Calculated properties

A (100)-oriented film of Ni$_{3}$Rh (~8 Å thick ({0001} of the parent hexagonal lattice), outermost Ni replaced by Fe) was studied in DFT-HSE06, where its density of states N(E) averaged over approximately E$_{F}$ ± 0.2 eV equals 0.323 states/eV per atom, its spin polarisation near the Fermi level equals -25.56 % and its largest on-site spin moment equals 3.415 μB.
Within DFT-r2SCAN, ScVP2O8 (space group C2/m) is found to have a largest on-site spin moment of 1.869 μB.